At the GGA-PBEsol level, a (100)-cut slab of HfZrSn<sub>2</sub>S<sub>8</sub> (ca. 12 Å thick, outermost sulfur exchanged for tellurium) shows an average nearest-neighbor distance ⟨d<sub>NN</sub>⟩ of 2.481 angstrom, a z<sub>max</sub> − z<sub>min</sub> of the atomic positions of 12.45 angstrom and a substituent–host NN distance in the slab of 2.693 angstrom.

According to r²SCAN, the (010) surface of HfAs (space group Cmcm) (9.7 Å film) has an average nearest-neighbor distance ⟨d<sub>NN</sub>⟩ of 2.674 angstrom, a separation of the film's two opposite outermost atomic planes of 8.052 angstrom and a shortest interatomic distance d<sub>min</sub> of 2.615 angstrom.

According to r²SCAN, the (100) LaRu<sub>2</sub>GeSi surface (space group I4mm) (4.2-Å-thick slab) has an average nearest-neighbor distance ⟨d<sub>NN</sub>⟩ of 2.462 angstrom, a separation of the film's two opposite outermost atomic planes of 2.692 angstrom and a shortest interatomic distance d<sub>min</sub> of 2.341 angstrom.

At the HSE level, the (100) CuTa<sub>2</sub>O<sub>6</sub> surface (space group P-1) (10.9-Å-thick slab) (remark: not the ground state) shows an average nearest-neighbor distance ⟨d<sub>NN</sub>⟩ of 1.860 angstrom, a separation of the film's two opposite outermost atomic planes of 9.469 angstrom and a shortest interatomic distance d<sub>min</sub> of 1.791 angstrom.

At the r²SCAN level, the (100) Fe<sub>6</sub>Ga<sub>2</sub>Al surface (space group C2/m) (5.9-Å-thick slab) shows an average nearest-neighbor distance ⟨d<sub>NN</sub>⟩ of 2.468 angstrom, a separation of the film's two opposite outermost atomic planes of 5.120 angstrom and a shortest interatomic distance d<sub>min</sub> of 2.383 angstrom.

According to GGA-PBEsol, the (110) WMn<sub>2</sub>Al surface (space group Fm-3m) (4.1-Å-thick slab) has an average nearest-neighbor distance ⟨d<sub>NN</sub>⟩ of 2.444 angstrom, a separation of the film's two opposite outermost atomic planes of 2.646 angstrom and a shortest interatomic distance d<sub>min</sub> of 2.402 angstrom.

At the HSE level, the (11-20) YGaSe<sub>2</sub> surface (space group R-3m) (6.0-Å-thick slab) shows an average nearest-neighbor distance ⟨d<sub>NN</sub>⟩ of 2.816 angstrom, a separation of the film's two opposite outermost atomic planes of 4.120 angstrom and a shortest interatomic distance d<sub>min</sub> of 2.699 angstrom.

At the HSE level, the (100) Tl<sub>5</sub>BiSe<sub>4</sub> surface (space group C2/m) (8.4-Å-thick slab) shows an average nearest-neighbor distance ⟨d<sub>NN</sub>⟩ of 2.994 angstrom, a separation of the film's two opposite outermost atomic planes of 6.868 angstrom and a shortest interatomic distance d<sub>min</sub> of 2.937 angstrom.

According to r²SCAN, the (001) BaAg<sub>4</sub>As<sub>2</sub> surface (space group P4<sub>2</sub>/mnm) (8.6-Å-thick slab) has an average nearest-neighbor distance ⟨d<sub>NN</sub>⟩ of 2.713 angstrom, a separation of the film's two opposite outermost atomic planes of 7.009 angstrom and a shortest interatomic distance d<sub>min</sub> of 2.576 angstrom.

According to r²SCAN, the (100) Sc<sub>2</sub>Zn<sub>2</sub>Al surface (space group P4/mbm) (6.7-Å-thick slab) has an average nearest-neighbor distance ⟨d<sub>NN</sub>⟩ of 2.644 angstrom, a separation of the film's two opposite outermost atomic planes of 5.317 angstrom and a shortest interatomic distance d<sub>min</sub> of 2.523 angstrom.

At the r²SCAN level, the (110) surface of Pd8Si2P (space group C2/m) (11.6 Å film) shows an average nearest-neighbor distance ⟨d<sub>NN</sub>⟩ of 2.370 angstrom, a separation of the film's two opposite outermost atomic planes of 11.09 angstrom and a shortest interatomic distance d<sub>min</sub> of 2.308 angstrom.

At the r²SCAN level, the (10-10) Nb<sub>2</sub>Co<sub>3</sub>Ge surface (space group P6<sub>3</sub>/mmc) (8.4-Å-thick slab) shows an average nearest-neighbor distance ⟨d<sub>NN</sub>⟩ of 2.393 angstrom, a separation of the film's two opposite outermost atomic planes of 7.073 angstrom and a shortest interatomic distance d<sub>min</sub> of 2.196 angstrom.

According to GGA-PBEsol, the (110) surface of CrTi2Te4 (space group C2/m) (7.2 Å film) has an average nearest-neighbor distance ⟨d<sub>NN</sub>⟩ of 2.643 angstrom, a separation of the film's two opposite outermost atomic planes of 6.546 angstrom and a shortest interatomic distance d<sub>min</sub> of 2.586 angstrom.

According to GGA-PBEsol, the (10-10) CaPd<sub>2</sub>NiGa<sub>4</sub> surface (space group R-3m) (3.6-Å-thick slab) has an average nearest-neighbor distance ⟨d<sub>NN</sub>⟩ of 2.497 angstrom, a separation of the film's two opposite outermost atomic planes of 4.322 angstrom and a shortest interatomic distance d<sub>min</sub> of 2.322 angstrom.

According to HSE, the (11-20) surface of PbSn2Se2Te (space group P3m1) (8.6 Å film) has an average nearest-neighbor distance ⟨d<sub>NN</sub>⟩ of 2.820 angstrom, a separation of the film's two opposite outermost atomic planes of 6.779 angstrom and a shortest interatomic distance d<sub>min</sub> of 2.732 angstrom.

At the r²SCAN level, the (110) Zr<sub>3</sub>In<sub>2</sub>Al surface (space group P4/mmm) (6.5-Å-thick slab) shows an average nearest-neighbor distance ⟨d<sub>NN</sub>⟩ of 3.026 angstrom, a separation of the film's two opposite outermost atomic planes of 4.605 angstrom and a shortest interatomic distance d<sub>min</sub> of 2.913 angstrom.

According to r²SCAN, the (110) Li<sub>2</sub>SiO<sub>3</sub> surface (space group Cmc2<sub>1</sub>) (9.3-Å-thick slab) has an average nearest-neighbor distance ⟨d<sub>NN</sub>⟩ of 1.694 angstrom, a separation of the film's two opposite outermost atomic planes of 9.218 angstrom and a shortest interatomic distance d<sub>min</sub> of 1.566 angstrom.

At the r²SCAN level, the (100) surface of AgCd2GaO4 (space group I-42m) (12.8 Å film) shows an average nearest-neighbor distance ⟨d<sub>NN</sub>⟩ of 1.972 angstrom, a separation of the film's two opposite outermost atomic planes of 12.33 angstrom and a shortest interatomic distance d<sub>min</sub> of 1.801 angstrom.

At the r²SCAN level, the (110) surface of Au8Ag (space group I4/mmm) (12.2 Å film) shows an average nearest-neighbor distance ⟨d<sub>NN</sub>⟩ of 2.888 angstrom, a separation of the film's two opposite outermost atomic planes of 10.24 angstrom and a shortest interatomic distance d<sub>min</sub> of 2.869 angstrom.

According to r²SCAN, the (110) RhSn<sub>4</sub> surface (space group Ccce) (11.1-Å-thick slab) has an average nearest-neighbor distance ⟨d<sub>NN</sub>⟩ of 2.681 angstrom, a separation of the film's two opposite outermost atomic planes of 10.08 angstrom and a shortest interatomic distance d<sub>min</sub> of 2.657 angstrom.

According to r²SCAN, the (010) surface of ZrTiSiGe (space group Pm) (12.9 Å film) has an average nearest-neighbor distance ⟨d<sub>NN</sub>⟩ of 2.561 angstrom, a separation of the film's two opposite outermost atomic planes of 11.44 angstrom and a shortest interatomic distance d<sub>min</sub> of 2.451 angstrom.

At the r²SCAN level, the (101) Nb<sub>4</sub>Sn<sub>3</sub> surface (space group I4/mmm) (3.5-Å-thick slab) shows an average nearest-neighbor distance ⟨d<sub>NN</sub>⟩ of 2.705 angstrom, a separation of the film's two opposite outermost atomic planes of 2.260 angstrom and a shortest interatomic distance d<sub>min</sub> of 2.603 angstrom.

At the GGA-PBEsol level, the (110) Fe<sub>2</sub>Si surface (space group P4/mmm) (7.8-Å-thick slab) shows an average nearest-neighbor distance ⟨d<sub>NN</sub>⟩ of 2.357 angstrom, a separation of the film's two opposite outermost atomic planes of 6.083 angstrom and a shortest interatomic distance d<sub>min</sub> of 2.341 angstrom.

According to HSE, the (100) Ag<sub>2</sub>CdSiTe<sub>4</sub> surface (space group I-42m) (15.7-Å-thick slab) has an average nearest-neighbor distance ⟨d<sub>NN</sub>⟩ of 2.605 angstrom, a separation of the film's two opposite outermost atomic planes of 15.97 angstrom and a shortest interatomic distance d<sub>min</sub> of 2.460 angstrom.

According to r²SCAN, the (110) IrCuO<sub>4</sub> surface (space group I4<sub>1</sub>md) (4.4-Å-thick slab) has an average nearest-neighbor distance ⟨d<sub>NN</sub>⟩ of 1.880 angstrom, a separation of the film's two opposite outermost atomic planes of 4.120 angstrom and a shortest interatomic distance d<sub>min</sub> of 1.842 angstrom.

At the r²SCAN level, the (101) Hf<sub>5</sub>TaFe<sub>4</sub> surface (space group P4/mmm) (9.2-Å-thick slab) shows an average nearest-neighbor distance ⟨d<sub>NN</sub>⟩ of 2.611 angstrom, a separation of the film's two opposite outermost atomic planes of 8.277 angstrom and a shortest interatomic distance d<sub>min</sub> of 2.460 angstrom.

According to r²SCAN, the (110) Sc<sub>4</sub>AuGa<sub>3</sub> surface (space group P4/mmm) (7.1-Å-thick slab) has an average nearest-neighbor distance ⟨d<sub>NN</sub>⟩ of 2.867 angstrom, a separation of the film's two opposite outermost atomic planes of 5.127 angstrom and a shortest interatomic distance d<sub>min</sub> of 2.753 angstrom.

At the r²SCAN level, the (11-20) MnNiF<sub>6</sub> surface (space group R-3) (9.9-Å-thick slab) shows an average nearest-neighbor distance ⟨d<sub>NN</sub>⟩ of 1.809 angstrom, a separation of the film's two opposite outermost atomic planes of 9.746 angstrom and a shortest interatomic distance d<sub>min</sub> of 1.718 angstrom.

According to r²SCAN, the (010) Sc<sub>2</sub>Pt<sub>4</sub>AlGe surface (space group Amm2) (3.5-Å-thick slab) has an average nearest-neighbor distance ⟨d<sub>NN</sub>⟩ of 2.498 angstrom, a separation of the film's two opposite outermost atomic planes of 3.279 angstrom and a shortest interatomic distance d<sub>min</sub> of 2.467 angstrom.

At the r²SCAN level, the (100) Ca<sub>2</sub>CuO<sub>2</sub>Cl<sub>2</sub> surface (space group I4/mmm) (3.8-Å-thick slab) shows an average nearest-neighbor distance ⟨d<sub>NN</sub>⟩ of 2.258 angstrom, a separation of the film's two opposite outermost atomic planes of 3.731 angstrom and a shortest interatomic distance d<sub>min</sub> of 1.912 angstrom.

According to r²SCAN, the (110) Sr<sub>2</sub>Ru<sub>3</sub>O<sub>8</sub> surface (space group C2/m) (10.8-Å-thick slab) has an average nearest-neighbor distance ⟨d<sub>NN</sub>⟩ of 2.006 angstrom, a separation of the film's two opposite outermost atomic planes of 9.624 angstrom and a shortest interatomic distance d<sub>min</sub> of 1.778 angstrom.

At the r²SCAN level, the (010) surface of Cs2PdAuO4 (space group Amm2) (7.8 Å film) shows an average nearest-neighbor distance ⟨d<sub>NN</sub>⟩ of 2.211 angstrom, a separation of the film's two opposite outermost atomic planes of 5.016 angstrom and a shortest interatomic distance d<sub>min</sub> of 1.976 angstrom.